Calculated properties

Substitutional magnesium on the lanthanum site in LaSeF (P6₃/mmc) (at the chemical potential limit most favorable to the defect) was studied in r²SCAN with HSE06 band edges (remark: further charges may be stable), where its ΔEf(q = 0) with the Fermi energy at the VBM equals 2.90 eV and its ΔEf(q = -1) with the Fermi energy at the VBM equals 3.30 eV.
Within r²SCAN+rVV10, the B2 CsI (110) surface (top layer CsI, then CsI) is found to have a shift of the outer I atoms toward the vacuum, relative to the slab midplane of 0.01 angstrom and a shift of the outer Cs atoms toward the vacuum, relative to the slab midplane of -0.06 angstrom.